{"formula": "Al2O3 (amorphous) on In2O3(001) (bixbyite)", "case": "In atom (bonded to 6 O at 2.13 to 2.22 Å; 6.2 Å into the bixbyite In2O3 from the interface) in a stack", "xc": "HSE06 ΔSCF", "remark": "atoms' shifts narrowly missed their lab check; one small model of the interface", "core-level In 3d binding-energy shift (relative to the mean line inside the bixbyite In2O3) [eV]": 0.00}
{"formula": "SiBr2N(CH3)2_ads → SiBrN(CH3)2_ads + Br_ads on silicon-terminated Mo3Si(110)", "xc": "optB88-vdW//rev-vdW-DF2", "remark": "the same calculation in rev-vdW-DF2 missed its lab check; no saddle was found on the path", "activation energy along the proposed path, from the adsorbed reactant [eV]": 0.22}
{"formula": "clean Cu(110) surface", "case": "reaction Hf(NMe2)4 → C8H23HfN4* + H* (by C-H scission; Hf(NMe2)4 = tetrakis(dimethylamido)hafnium) at a full inhibitor layer of butanethiol (bound by BuSH → C4H9S* + ½ H2; 5.6 per nm²), supercell area 1.08 nm², p_gas = 10 Pa", "xc": "transition-state theory on r2SCAN+rVV10", "remark": "not checked against measurements; a surface atom is drawn up, over an unknown barrier; from a constrained structure, not a true saddle; the inhibitors move aside, over an unknown barrier; with estimated vibrations", "base-10 logarithm of the Arrhenius A factor for reaction from the adsorbed precursor state in s⁻¹ at 250 °C": 9.9, "log10 of the rate constant from the adsorbed state in s⁻¹ at 250 °C": -22.8}
{"formula": "hydroxylated α-Al2O3(0001) (15.3 bridging OH/nm²)", "case": "band of the O-H stretch of OH bonded to two Al (the higher in wavenumber of 2 such; 7 modes per cell), in-plane cell area of 1.4 nm²", "xc": "rev-vdW-DF2", "remark": "such values missed their lab check in r2SCAN+rVV10", "mean harmonic wavenumber weighted by IR intensity [cm⁻¹]": 3733}
{"formula": "amorphous phase of In-Ga-Zn-O with 2:2:1 cation stoichiometry", "case": "In atom (bonded to 6 O at 2.07 to 2.38 Å), pristine, quenched model 4", "xc": "HSE06 on r2SCAN geometries", "remark": "such values missed their lab check, which had only other elements; a learned potential made the glass", "¹¹⁵In nuclear quadrupole coupling constant (C_Q) [MHz]": 301}
{"formula": "CH3CHCH2 adsorbed at the (011) face of PtSi with Si termination (axis convention b < a < c)", "xc": "r2SCAN+rVV10//rev-vdW-DF2", "remark": "the same calculation in rev-vdW-DF2 missed its lab check on binding energies", "ΔG of adsorption at 200 °C and a pressure of 10 Pa, harmonic adsorbate model [eV]": -0.69, "ΔG of adsorption at 300 °C and a pressure of 10 Pa, harmonic adsorbate model [eV]": -0.41, "ΔG of adsorption at 400 °C and a pressure of 10 Pa, harmonic adsorbate model [eV]": -0.14}
{"formula": "Al_i in amorphous HfSiO4", "case": "q = +3, midgap Fermi level, mean over the most stable site in each supercell", "xc": "HSE06 on r2SCAN geometries", "remark": "not checked against measurements; a learned potential made the glass", "E_sol (ref. free Al atom) [eV]": -6.48}
{"formula": "the coincidence interface of Si-terminated CoSi2(111) with Ti(0001)", "case": "matched at 7:12 surface cells, rotated by 10.9°, Ti strained by -2.2% and -2.2%", "xc": "PBEsol", "remark": "not checked against measurements; an idealized interface; the partner has distorted; the interface was relaxed in a higher electronic state; its electronic or magnetic state is unsure", "work of separation on the CoSi2 side of the interface, with the CoSi2 interfacial layer left behind [J/m^2]": 3.47}
{"formula": "a-WO3 (4.1 OH/nm², model of W native oxide) vs. a-HfO2 (6.7 OH/nm²)", "case": "initial uptake of MoO2Cl2 after the inhibitor acetylacetone (enol) (100 Pa; a layer with a one-molecule gap in each cell wherever it stays), precursor pressure of 10 Pa", "xc": "transition-state theory on r2SCAN+rVV10 (no better than guessing on published processes)", "remark": "this method missed its lab check on sticking probabilities; first steps on ideal surfaces, not a film's selectivity; one patch of a glass that a learned potential made; the limits are for a further step that takes 1 s or no time; this approach missed its lab check on selectivity; uptake on HfO2 is rough; uptake on oxidised W is rough", "lower bound on log₁₀(r_W,ox/r_HfO2) for oxidized W at 250 °C": -2.3, "lower bound on log₁₀(r_W,ox/r_HfO2) for oxidized W at 400 °C": -2.7, "log10 of the oxidized-W/HfO2 uptake rate ratio, upper limit, at 250 °C": -0.5, "log10 of the oxidized-W/HfO2 uptake rate ratio, upper limit, at 400 °C": -1.3}
{"formula": "bare Cu(111) versus methylated amorphous SiO2 (a model of SiOCH), with 2.8 Si-CH3 and 1.4 OH per nm²", "case": "initial uptake of bis(ethylcyclopentadienyl)ruthenium after the inhibitor benzotriazole (100 Pa; a full layer wherever it stays), precursor at 10 Pa", "xc": "transition-state theory on rev-vdW-DF2//r2SCAN+rVV10 (no better than guessing on published processes)", "remark": "this method missed its lab check on sticking probabilities; first steps on ideal surfaces, not a film's selectivity; one patch of a glass that a learned potential made; the slab may have a lower form; this approach missed its lab check on selectivity; uptake on Cu(111) is rough; uptake on SiOCH may be too high", "log10 of the Cu(111)/SiOCH uptake rate ratio at 250 °C": -23.2, "log10 of the Cu(111)/SiOCH uptake rate ratio at 350 °C": -20.0}
{"formula": "gas-phase ion-pair formation e⁻ + GeMe4 → GeMe3⁺ + CH3⁻ + e⁻", "xc": "ωB97M-V//ωB97X-D3(BJ)", "remark": "not checked against measurements", "thermodynamic threshold (T = 0 K) [eV]": 9.62}
{"formula": "amorphous HfO2 with 6.7 OH/nm²", "case": "reaction O-H* + HfCl4 → O-HfCl3* + HCl at a full inhibitor layer of butylphosphonic acid (bound by BuPO3H2 + OH* → PC4H10O3* + H2O; 3.3 per nm²), less one molecule per cell,, A = 1.19 nm² per cell", "xc": "HSE06-D3(BJ)//r2SCAN+rVV10", "remark": "not checked against measurements; an unconfirmed saddle; one patch of a glass that a learned potential made", "saddle-point energy relative to the isolated reactants [eV]": -1.77, "activation barrier from the adsorbed state [eV]": 0.19, "transition-state destabilization by the inhibitor (positive if raised), inhibited minus uninhibited surface at their respective best sites [eV]": -0.01}
{"formula": "H/Si(100)-(2×1) at one H per dimer atom", "case": "reaction PH3 → PH2* + H* (opening one of the surface's Si-Si bonds), A = 1.18 nm² per cell", "xc": "r2SCAN+rVV10", "remark": "this method missed its lab check on barriers", "activation barrier from the adsorbed state [eV]": 1.51, "saddle-point energy relative to the isolated reactants [eV]": 1.31}
{"formula": "a-Si3N4 with F and NH after structural rearrangement", "case": "one impact of a neutral 25 eV Ar atom, incident along the normal, aimed at a point 0.1 Å from the middle of the widest gap between the top atoms, on a line that passes 0.24 Å from H 1.7 Å below the top and 0.37 Å from N 2.5 Å below the top, slab at 0 K", "xc": "r2SCAN molecular dynamics", "remark": "the total energy wasn't well conserved; one trajectory, not a mean; a learned potential made the glass", "residual kinetic energy of the retained atoms when the run ends at 301 fs [eV]": 4.62, "ΔE_pot(t_end = 301 fs) [eV]": 5.83, "energy extracted by the damping forces emulating the rest of the solid over the whole 301 fs run [eV]": 12.98}
{"formula": "reactant-side complex (gas-phase protolysis, TaF5 + H2O2 → Ta(OOH)F4 + HF)", "case": "spin multiplicity 1", "xc": "ωB97X-D3(BJ)", "H–F distance (bond formed in the reaction) [angstrom]": 1.91, "MBO of the H–F bond that forms in the reaction": 0.04}
{"formula": "CaHfO3 (perovskite)", "case": "(111) epitaxial film at a biaxial misfit strain of -2%, P21/c phase, pseudocubic axes chosen so that a ≤ b ≤ c", "xc": "r2SCAN+rVV10", "remark": "this method missed its lab check; r2SCAN+rVV10 missed a lab check of how strain shifts anatase's soft mode", "ω_soft (E ∥ a) [cm⁻¹]": 92, "b-axis soft-mode frequency [cm⁻¹]": 202, "soft TO mode frequency for E ∥ c [cm⁻¹]": 202, "a-axis soft-mode contribution normalized to the a-axis ionic dielectric constant": 0.18, "proportion of the ionic dielectric response along b arising from the soft phonon": 0.16, "Δε_soft/ε_ion along c": 0.16}
{"formula": "ZrSi2", "sg": "Cmcm", "xc": "PBEsol", "remark": "not checked against measurements", "specific Sharvin conductance, (001) plane [×10¹⁵ S/m²]": 0.364, "specific Sharvin conductance, (100) plane [×10¹⁵ S/m²]": 0.318, "specific Sharvin conductance, (010) plane [×10¹⁵ S/m²]": 0.213, "specific Sharvin conductance, (110) plane [×10¹⁵ S/m²]": 0.314, "specific Sharvin conductance, (101) plane [×10¹⁵ S/m²]": 0.338, "specific Sharvin conductance, (011) plane [×10¹⁵ S/m²]": 0.359}
{"formula": "amorphous phase of In-Ga-Zn-O with 1:4:1 cation stoichiometry", "case": "O atom (bonded to 2 Ga and 1 Zn; 2.96 Å from the defect) at an O vacancy holding two H (charge +2; as one H on metal and a hydroxyl; the missing O was bonded to 1 In and 2 Ga; nearest metals Ga at 1.6 Å, Ga at 2.0 Å, In at 2.6 Å, Ga at 3.2 Å and Ga at 3.3 Å)", "xc": "LAK on r2SCAN geometries", "remark": "such values missed their lab check; a learned potential made the glass", "C_Q(¹⁷O) [MHz]": -4.40}
{"formula": "HfCp2Cl2 adsorbed on bare α-MoO3(010)", "case": "molecular adsorbate, areal density 0.77 nm⁻²", "xc": "r2SCAN+rVV10", "remark": "not checked against measurements; the gap nearly closes, so it's sensitive to the cell and method", "adsorbate binding energy E_b (more negative = stronger binding) [eV]": -0.59}
{"formula": "amorphous In-Ga-Zn oxide (In:Ga:Zn = 3:2:1)", "case": "Zn atom (neighbours O at 1.95, 1.97, 1.98 and 2.03 Å; H at 1.67 Å; nearest metal In at 3.04 Å; 1.67 Å from the defect) at interstitial H (charge 0; as H on metal; nearest metals Zn at 1.7 Å, Zn at 2.3 Å, Ga at 2.9 Å, Ga at 3.2 Å and Ga at 3.3 Å)", "xc": "HSE06 on r2SCAN geometries", "remark": "a learned potential made the glass; the structure isn't a minimum in HSE06; this form is never the stable one in HSE06", "s-orbital spin population in the atom's PAW sphere [electrons]": -0.004, "l = 1 projected spin population in the atom's PAW augmentation sphere [electrons]": 0.011, "net spin of d character in the atom's projector augmented-wave sphere [electrons]": 0.103}
{"formula": "gas-phase dissociative electron attachment e⁻ + SiH(OEt)2 → SiH(OEt) + OEt⁻", "xc": "CCSD(T)//ωB97X-D3(BJ)", "remark": "not checked against measurements", "thermodynamic threshold (T = 0 K) [eV]": 1.67}
{"formula": "polar orthorhombic (Pca21) Hf0.5Zr0.5O2 with Er on 6.25% of the cation sites and compensating vacancies on 1.56% of the O sites", "case": "stress-free, one quasi-random Hf15Zr15Er2O63 cell, lowest unconstrained path found for polarization reversal in 32 formula units", "xc": "r2SCAN+rVV10", "remark": "not checked against measurements", "energy barrier for polarization reversal [meV per formula unit]": 40.7}
{"formula": "the gas-phase reaction Ti(C5Me5)H3 → Ti(C5Me5)H2 + H", "xc": "ωB97M-V//PBE0-D3(BJ)", "remark": "not checked against measurements; a structure keeps a stray imaginary mode", "bond dissociation energy at 298 K (as an enthalpy) [kJ/mol]": 237.1, "reaction Gibbs energy, Δ_rG, at T = 298 K and p = 1 bar [kJ/mol]": 190, "reaction Gibbs energy, Δ_rG, at T = 500 K and p = 1 bar [kJ/mol]": 159, "reaction Gibbs energy, Δ_rG, at T = 700 K and p = 1 bar [kJ/mol]": 127}
{"formula": "*CH2NCH → *CH2N + *CH on the Si-terminated (112) facet of tetragonal-phase MoSi2", "xc": "harmonic transition-state theory on RPBE//rev-vdW-DF2", "remark": "the surface itself rearranges", "log10 k_fwd (s⁻¹) at 200 °C": -2.2, "log10 k_fwd (s⁻¹) at 300 °C": 0.5, "log10 k_fwd (s⁻¹) at 400 °C": 2.4, "log10 k_b (s⁻¹ per site, unit coverages) at 300 °C": -3.8}